{"formula": "hydroxylated (101) surface of α-cristobalite SiO2, 4.9 OH nm⁻², all single silanols", "case": "reaction O-Hf(NEtMe)3* + iPrOH → O-Hf(NEtMe)2(OiPr)* + HNEtMe (co-reactant's ligand exchange; following O-H* + Hf(NEtMe)4 → O-Hf(NEtMe)3* + HNEtMe; the grafted Hf is bonded to one O and one OH of the surface), 1.63 nm² cell", "xc": "rev-vdW-DF2//r²SCAN+rVV10", "remark": "not checked against measurements", "adsorption energy before reaction (negative if bound) [eV]": -0.97, "reaction energy (from the separated reactants to the separated products) [eV]": -0.50, "reaction energy (from the separated reactants to the separated products, at the best site found) [eV]": -0.80, "reaction energy (from the separated reactants to the adsorbed products, before desorption) [eV]": -0.99, "desorption energy of the gaseous product [eV]": 0.49}
{"formula": "gaseous GeCl2", "case": "name: germanium dichloride", "xc": "CCSD(T)//ωB97X-D3(BJ)", "remark": "not checked against measurements", "adiabatic ionization energy [eV]": 10.16, "vertical electron affinity [eV]": 1.19, "adiabatic electron affinity [eV]": 1.43, "anion vertical detachment energy [eV]": 1.67}
{"formula": "TaZn2", "sg": "P63/mmc", "case": "r2SCAN structure", "xc": "r²SCAN", "product ρλ of resistivity and mean free path (constant mean free path, along a) [×10⁻¹⁶ Ω m²]": 31.6, "product ρλ of resistivity and mean free path (constant mean free path, along c) [×10⁻¹⁶ Ω m²]": 21.2, "product ρλ of resistivity and mean free path (constant mean free path, from the conductivity's mean over directions) [×10⁻¹⁶ Ω m²]": 27.2}
{"formula": "amorphous mixed oxide of indium, gallium and zinc in the atomic proportions 1:1:2", "case": "Zn atom (bonded to 3 O; to 4 O without the defect; 2.52 Å from the defect) at an O vacancy (charge +2; the missing O was bonded to 1 Ga and 2 Zn; nearest metals Zn at 2.4 Å, Zn at 2.5 Å, Ga at 3.0 Å, Zn at 3.6 Å and Zn at 3.6 Å)", "xc": "r²SCAN", "remark": "such values missed their lab check; a learned potential made the glass", "quadrupole coupling C_Q of ⁶⁷Zn [MHz]": 47.8, "field-gradient asymmetry η": 0.63}
{"formula": "gaseous VI4", "case": "name: vanadium tetraiodide", "xc": "PBE0-D3(BJ)//ωB97X-D3(BJ)", "remark": "not checked against measurements", "adiabatic electron affinity [eV]": 4.10}
{"formula": "H-terminated GaN(0001)-(2×2) with N adatoms", "case": "neutral O atom on N's site, 1.05 nm² cell", "xc": "RPBE//r²SCAN+rVV10", "remark": "r2SCAN+rVV10 missed its lab check; the polar slab has an unscreened field", "segregation energy from the sixth atomic layer to the second atomic layer (negative if favourable) [eV]": -0.54, "segregation energy from the sixth atomic layer to the fourth atomic layer (negative if favourable) [eV]": -0.22}
{"formula": "amorphous InGaZnO4 of low density (5.53 g/cm³)", "case": "O atom (bonded to 1 In, 1 Ga and 1 Zn; 2.87 Å from the defect) at interstitial H (charge -1; as H on metal; nearest metals Ga at 1.6 Å, In at 2.5 Å, In at 2.5 Å, Zn at 2.6 Å and Ga at 2.6 Å)", "xc": "HSE06 on r²SCAN geometries", "remark": "such values missed their lab check; a learned potential made the glass; usually not the lowest form at this charge", "quadrupole coupling C_Q of ¹⁷O [MHz]": 4.86}
{"formula": "gas-phase reaction GeMe3(Me-amd) → GeMe2(Me-amd) + Me", "case": "Me-amd: N,N'-dimethylacetamidinato", "xc": "ωB97M-V//PBE0-D3(BJ)", "bond dissociation enthalpy at 298 K [kJ/mol]": 334.5, "Gibbs energy of reaction at 298 K and 1 bar [kJ/mol]": 283, "Gibbs energy of reaction at 500 K and 1 bar [kJ/mol]": 248, "Gibbs energy of reaction at 700 K and 1 bar [kJ/mol]": 213}
{"formula": "beta-Si3N4", "case": "vacancy–carbon complex (v_Si–C_Si), charge -4, C1 symmetry", "xc": "PBEsol at r²SCAN's lattice", "remark": "the structure may be metastable in r2SCAN; further local modes may be missing", "bond length C-N (the shortest at the defect) [Å]": 1.255}
{"formula": "chlorinated monoclinic HfO2(-111), with 2.3 terminal Cl and 6.9 bridging Cl per nm²", "case": "reaction Cl* + BuSH → SBu* + HCl (BuSH = butanethiol), 1.31 nm² cell", "xc": "ωB97M-V//r²SCAN+rVV10", "remark": "r2SCAN+rVV10 missed its lab check on barriers; includes the strain of a crowded layer", "activation barrier (from the adsorbed state) [eV]": 1.91, "transition-state energy (relative to the separated reactants) [eV]": 1.31}
{"formula": "a shorted capacitor of tetragonal (P4mm) BaTiO3 (001) between SrO-ended SrRuO3(001) electrodes", "case": "17 cation planes thick, ending in TiO2, at -0.6% biaxial strain, cubic perovskite SrRuO3 strained to fit the film, abrupt single-domain model, at the interface that the polarization points away from", "xc": "r²SCAN+rVV10", "remark": "not checked against measurements", "distance from the film's outermost cations to the electrode's first plane [Å]": 1.97, "buckling of the electrode's first plane [Å]": 0.08, "Bader charge of the nearer half of the electrode [e/nm²]": 1.68, "mean Bader charge of the film's outermost O [e]": -1.31, "greatest height of the film's O beyond its outermost cations [Å]": 0.11}
{"formula": "Pd2Si(10-11)", "sg": "#189", "case": "outer planes as cut: Pd/Si/PdSi/Si at depths of 0.0/0.2/0.7/1.2 Å", "xc": "RPBE//rev-vdW-DF2", "remark": "not checked against measurements", "work function [eV]": 4.46, "expt.": "Pd2Si (P-62m): work function 5.1 eV (approximate mid-value of reported values)"}
{"formula": "gaseous Cu(NMe2)", "case": "name: (dimethylamido)copper", "xc": "ωB97X-D3(BJ)", "zero-point energy [eV]": 2.206}
{"formula": "arsenic grain-boundary diffusion along the CSL Σ5 (210)[001] symmetric tilt boundary in face-centred cubic copper", "xc": "PBEsol", "remark": "the same calculation in r2SCAN missed its lab check", "migration barrier of the pair of substitutional As and a vacancy on Cu sites (along [001]) [eV]": 0.53, "migration barrier of the As interstitial or interstitialcy (along [001]) [eV]": 0.62, "migration barrier of the As interstitial or interstitialcy (along [1-20]) [eV]": 1.01}
{"formula": "amorphous Al3O3N network", "case": "one H2O molecule, at one cell's lowest site, centred 1.6 Å from the nearest atom of the undisturbed glass, closest contact H to O 1.52 Å, at rest", "xc": "r²SCAN+rVV10", "remark": "a learned potential made the glass; bonds of the glass change; for the intact gas, which may also react with the glass", "harmonic wavenumber of the guest with the glass held still (7th highest mode) [cm-1]": 500, "harmonic wavenumber of the guest with the glass held still (8th highest mode) [cm-1]": 370, "harmonic wavenumber of the guest with the glass held still (9th highest mode) [cm-1]": 260}
{"formula": "Si(001)-(2×1):H surface with SB steps of the nonrebonded type, bare only at the reaction site", "case": "reaction Si2H5* + H* → SiH2* + SiH4(g) (elimination from an adsorbed fragment; the group's SiH3 leaves with the other site's H) at two neighbouring atoms of a step's edge (Si-Si2H5 and Si-H), 4.73 nm² cell", "xc": "transition-state theory on HSE06-D3(BJ)//r²SCAN+rVV10 with a ωB97M-V cluster correction", "remark": "not checked against measurements", "log10 of the rate constant of crossing the barrier in s⁻¹ (400 °C)": -7.7, "log10 of the rate constant of crossing the barrier in s⁻¹ (600 °C)": -2.9, "log10 of the rate constant of crossing the barrier in s⁻¹ (800 °C)": 0.1, "log10 of the rate constant of crossing the barrier in s⁻¹ (1000 °C)": 2.2}
{"formula": "single W vacancy in amorphous W2N", "case": "mean over sites", "xc": "r²SCAN", "remark": "not checked against measurements; a learned potential made the glass; sites were chosen for an easy hop of the host's atom", "formation energy (against bulk W) [eV]": 0.77}
{"formula": "monoclinic ZrO2", "sg": "P21/c", "case": "Re on Zr's site, net spin 2 μB at charge +1 and 3 μB at charge 0", "xc": "r²SCAN + one-dimensional multiphonon theory with HSE06 coupling", "remark": "a lower electronic state was found; from an extrapolated curve; other routes probably dominate; near or past the s-wave limit, so it only shows fast capture; depends on where the coupling is taken; such values missed their lab check badly, and real capture can be far faster", "direct multiphonon capture cross-section at 300 K (electron capture at charge +1) [cm²]": 3.6e-14}
{"formula": "clean Ru(0001)", "case": "reaction C4H9S* → C4H8 + SH* at a full inhibitor layer of butanethiol (bound by BuSH → C4H9S* + ½ H2; 5.7 per nm²), 1.57 nm² cell", "xc": "RPBE//r²SCAN+rVV10", "remark": "r2SCAN+rVV10 missed its lab check on layers' densities and losses; the product isn't quite the equation's", "reaction energy (to the adsorbed products) [eV]": 0.43, "reaction energy (to the separated products) [eV]": -0.19}
{"formula": "B in place of one Co atom in the top plane of the Co/Si-terminated CoSi2(110) surface", "xc": "rev-vdW-DF2", "height of B above the clean surface's top atoms [Å]": -0.20, "displacement of B from the lattice site [Å]": 0.20, "distance from B to the nearest Si [Å]": 2.18, "Bader charge of B [e]": -1.34, "largest displacement of a host atom [Å]": 0.11}
{"formula": "gaseous Rh(allyl)⁺", "case": "doublet, cation of: (allyl)rhodium", "xc": "ωB97X-D3(BJ)", "zero-point energy [eV]": 1.944}
{"formula": "wurtzite ZnO", "sg": "#186", "case": "tin at the zinc position, charge +1, spin 1/2, about C3v symmetry, nucleus: Zn with 4 O at 1.95 to 2.04 Å, 3.31 Å from the atom with the most spin, mean of 3 alike", "xc": "HSE06", "remark": "probably depends on the cell's size", "quadrupole coupling eQVzz/h of ⁶⁷Zn [MHz]": 14.6, "field-gradient asymmetry η": 0.09, "net spin on the atom (in its Voronoi cell) [electrons]": 0.010, "net s spin on the atom (in its PAW sphere) [electrons]": 0.004, "net p spin on the atom (in its PAW sphere) [electrons]": 0.001}
{"formula": "non-polar orthorhombic (Pbcn) HfO2 with Zr on 50% of the cation sites, with the dopants filling adjacent cation planes in turn, normal to the polar phase's b axis", "case": "stress-free, Hf16Zr16O64 cell", "xc": "HSE06 on r²SCAN+rVV10 geometries", "remark": "not checked against measurements", "highest filled level relative to the polar Pca21 phase's (aligned at the anions) [eV]": -0.42, "lowest empty level relative to the polar Pca21 phase's (aligned at the anions) [eV]": 0.11}
{"formula": "defect complex of an oxygen vacancy and an added hydrogen atom near the a-HfO2/a-InGa3Zn2O8 heterointerface", "case": "1.0 Å into the amorphous HfO2 from interface 1", "xc": "HSE06", "remark": "one site in one model; one charge is only metastable; the passivant doesn't stay bonded at the defect; includes a wider rearrangement of the stack; this method missed its lab check", "transition level above valence band of amorphous InGa3Zn2O8 (+3/+1) [eV]": 3.48}